{"compound": "GaN", "space_group": "P63mc", "system": "ordered alloy with Al on 1 of 8 Ga sites, wurtzite structure, neutral Ga7AlN8 cell of symmetry P3m1, in shear on (10-10) along [-12-10], other stresses relaxed", "method": "r²SCAN", "interatomic distance of the most elongated Ga-N neighbor pair at 17.5% applied shear strain [Å]": 2.000, "interatomic distance of the most elongated Ga-N neighbor pair at 21% applied shear strain [Å]": 2.011, "interatomic distance of the most elongated Ga-N neighbor pair at 24.5% applied shear strain [Å]": 2.021, "interatomic distance of the most elongated Ga-N neighbor pair at 28% applied shear strain [Å]": 2.029, "interatomic distance of the most elongated Ga-N neighbor pair at 31.5% applied shear strain [Å]": 2.037}